First-principles data

B2 rhodium aluminide (No. 221) was studied in DFT-PBE, where its net magnetic moment equals 0.0 μB/atom. Within PBE0, cubic rubidium hexafluorobismuthate (No. 225) is found to have a formation energy of -2.3 eV/atom. NO3Br (P212121) was studied in r²SCAN+rVV10, where its volume equals 15 Å³/atom. Within DFT-r2SCAN, orthorhombic Sn<sub>2</sub>GaLa<sub>2</sub> (No. 26) is found to have a volume of 29 Å³/atom. rhombohedral lithium aluminum disulfide (No. 166) was studied in r²SCAN+rVV10, where its density equals 2.59 g/cm³, its energy above competing phases equals 48 meV/atom and its cohesive energy equals 4.30 eV/atom. Within DFT-r2SCAN, monoclinic SnNi<sub>2</sub>Na<sub>2</sub>O<sub>6</sub> (No. 5) is found to have a net magnetic moment of 0.0 μB/atom. Within DFT-PBE, NaCaBi (P4/nmm) is found to have a net magnetic moment of 0.0 μB/atom. Within DFT-PBE, Fe5Rh9Sn5 (I-4) is found to have a net magnetic moment of 1.0 μB/atom. Within DFT-r2SCAN, monoclinic SnFeNiS<sub>4</sub> (No. 10) is found to have a density of 4.73 g/cm³, an energy above competing phases of 77 meV/atom and a cohesive energy of 3.92 eV/atom. monoclinic WNBr<sub>3</sub> (No. 11) was studied in r²SCAN+rVV10, where its density equals 5.17 g/cm³ and its cohesive energy equals 4.07 eV/atom. Within r²SCAN+rVV10, CsTlY2Te4 (P2/m) is found to have a net magnetic moment of 0.0 μB/atom. monoclinic GaSrBO<sub>4</sub> (No. 9) was studied in DFT-r2SCAN, where its net magnetic moment equals 0.0 μB/atom. tetragonal Be<sub>8</sub>BC<sub>3</sub>H (No. 99) was studied in DFT-r2SCAN, where its formation energy equals -0.1 eV/atom. monoclinic B<sub>2</sub>S<sub>2</sub>O<sub>9</sub> (No. 5) was studied in DFT-r2SCAN, where its volume equals 11 Å³/atom. Within DFT-r2SCAN, orthorhombic TaAcO<sub>4</sub> (No. 36) is found to have a density of 9.18 g/cm³, an energy above competing phases of -86 meV/atom and a cohesive energy of 7.34 eV/atom. LuCuP2Se6 (P21) was studied in DFT-HSE06, where its calculated band gap equals 2.5 eV.